Formula & Case & Functional & Remark & Result \\
\hline
a free-standing (112) film of 8 cation layers cut from tetragonal (P42/nmc) Hf0.5Zr0.5O2 & indexed on a 3.6 × 3.6 × 5.2 Å cell, Hf and Zr in alternate planes, with 3 HCl taken up on each face per 37 Å² cell & r2SCAN on r2SCAN+rVV10 geometries & not checked against measurements; it may have no barrier to the lower form; only metastable & specific surface energy (mean of both faces, relative to the crystal and free HCl at 0 K) -0.30 J/m^2; energy with respect to the bulk monoclinic (P21/c) phase and isolated HCl at 0 K 28.1 meV per cation \\
free-standing ZrO₂ slab (parent phase: antipolar orthorhombic Pbca, orientation: (100), cation layers: 4) & Miller indices referred to a 10.1 × 5.3 × 5.1 Å cell, clean surface & r2SCAN on r2SCAN+rVV10 geometries & not checked against measurements; it may have no barrier to the lower form; only metastable & specific surface energy (mean of both faces) 1.87 J/m^2; energy with respect to the bulk monoclinic (P21/c) phase 821.2 meV per cation; absolute difference in E_vac between the top and bottom surfaces 0.00 eV \\